With SOGGA, we obtain for Sn2CaAs (space group P4/mmm) (remark: doubtful) a mean Fermi velocity of 7.795 10⁵ m/s.
Calculations on Sn2Si3C4Ge (space group R3m) (at 6 GPa) with optB88-vdW yield a density of states within about 0.2 eV of the Fermi level of 0.123 states/eV per atom.